Calculated properties

## Hf$_{3}$S$_{2}$SeTe$_{3}$ (R3), two-dimensional (2D) nanosheet, 2 layers
r2SCAN+D3(BJ) results
VBM depth below vacuum: 4.9 eV

## Ca$_{3}$TaN$_{3}$ (Cmcm), (001) surface plane, 12.7 Å film
DFT (r2SCAN) results
VBM depth below vacuum: 3.2 eV

## MoFeO₄Cl (P4/nmm, tetragonal), atomically thin sheet, 1 layer
hybrid DFT (HSE06) results
remark: not the ground state
VBM depth below vacuum: 9.2 eV

## Pb$_{2}$HgO$_{2}$Cl$_{2}$ (C2/m), (010) surface plane, 7.8 Å film
DFT (PBEsol) results
VBM depth below vacuum: 5.8 eV